r²SCAN and HSE06 run on Ca2CuO2Cl2 in #139 finished: static k value = 12.0
r²SCAN run on Sc6SeO12 in #148 finished: static k value = 18.3
r²SCAN run on Rb2HfF6 (rubidium hafnium fluoride) in #164 finished: static k value = 7.5
r²SCAN run on BaF4 (barium fluoride) in #11 finished: static k value = 17.4
r²SCAN run on Ca2MgP2 in Cmc21 finished: static k value = 14.5
r²SCAN and r²SCAN+rVV10 run on Ca5GeSe6 in C2/m finished: static k value = 28.9
r²SCAN and r²SCAN+rVV10 run on CsYZnSe3 (cesium yttrium zinc selenide) in #63 finished: static k value = 10.2
r²SCAN run on Mg5CdO6 (magnesium cadmium oxide) in #12 finished: static k value = 12.6
r²SCAN and HSE06 run on green phase BaY2CuO5 finished: static k value = 17.6 [measured: static permittivity = 9.4 (ceramic, at 12 GHz)]
r²SCAN run on Mg6SeS5 in C2/m finished: static k value = 15.3
r²SCAN run on CaTaO2N in #26 finished: static k value = 62.1
r²SCAN run on BiIrSe in P213 finished: static k value = 27.5
r²SCAN+U and HSE06 run on FeTiF6 (iron titanium fluoride) in #2 finished: static k value = 7.3
r²SCAN run on LaSc(BO3)2 in #148 finished: static k value = 17.1
r²SCAN+U and HSE06 run on CoPdPt2O6 in Cmmm finished: static k value = 10.8
r²SCAN run on NaSiBO4 in #173 finished: static k value = 6.4
r²SCAN and r²SCAN+rVV10 run on K3WO(SH)S3 in #31 finished: static k value = 5.9
r²SCAN and r²SCAN+rVV10 run on NbCl4 in C2/m finished: static k value = 7.2
r²SCAN run on Sc2SeS2 in Immm finished: static k value = 18.5
r²SCAN run on In2(TeO3)3 in #62 finished: static k value = 15.5
r²SCAN run on BaMgO2 in P3121 finished: static k value = 12.2
r²SCAN and r²SCAN+rVV10 run on La4N2Se3 in #12 finished: static k value = 21.5
r²SCAN and r²SCAN+rVV10 run on Ge3Sb2O9 in P63/m finished: static k value = 8.3
r²SCAN run on AgZnIrF6 in P-31c finished: static k value = 5.8
r²SCAN run on Sm2(CN2)3 in C2/m finished: static k value = 10.7
r²SCAN+U and HSE06 run on tavorite V(PO4)F finished: static k value = 15.7
r²SCAN run on BaSi7N10 in Pc finished: static k value = 11.8
r²SCAN run on Ag2CdSiSe2S2 in #42 finished: static k value = 9.7
r²SCAN run on HoAgSe2 (holmium silver selenide) in #19 finished: static k value = 16.7
r²SCAN and r²SCAN+rVV10 run on defect chalcopyrite HgIn2Se4 finished: static k value = 12.6
r²SCAN run on LaCuS2 (lanthanum copper sulfide) in #14 finished: static k value = 18.5
r²SCAN run on Mg4P6ON12 in #217 finished: static k value = 7.5